Simulation summary

monoclinic Cd5ZnTeS3Se2 [Cm, no. 8]; DFT (PBEsol); bulk modulus K 55 GPa
tetragonal ordered InP0.4As0.6 [I-4m2, no. 119]; DFT (PBEsol); average volume per atom 27.0 Å3/atom
tetragonal BeAgAuGeS4 [I-4, no. 82]; DFT (r2SCAN); formation energy per atom -0.41 eV/atom
orthorhombic BaSrLa2Pt8 [Immm, no. 71], on the lattice of BaSrLa2Au8; DFT (r2SCAN); N(E) within ~0.4 eV of EF 0.541 states/eV per atom